First-principles data

Mg2SrCl6 [#162]
functional: HSE06 hybrid DFT
calculated band gap: 6.92 eV

HgYKSe3 [#63]
functional: HSE06 hybrid DFT
calculated band gap: 2.21 eV

Sr2InGe3 [P3m1]
functional: r2SCAN meta-GGA
calculated band gap: 0.00 eV

RbGe3As3 [#62]
functional: HSE06 hybrid DFT
calculated band gap: 1.48 eV

Y3AsTe2 [I4/mmm]
functional: r2SCAN meta-GGA
calculated band gap: 0.00 eV

Pt3SrO6 [#65]
functional: r2SCAN meta-GGA
calculated band gap: 0.12 eV

Pr7ScNi8Bi8 [F-43m]
functional: HSE06 hybrid DFT
remark: 4f levels left out
calculated band gap: 0.35 eV

langasite-type NbGa3Ba3Si2O14
functional: HSE06 hybrid DFT
calculated band gap: 5.21 eV